Simulation summary

| Formula | Space group | Theory | Result |
|---|---|---|---|
| orthorhombic Ca2PdSi | #38 | LAK | V/N 25.4 Å^3/atom |
| CsCl-type YCd | - | r2SCAN | λ_e-ph 0.365; electron mean free path λ (300 K) 4.769 nm |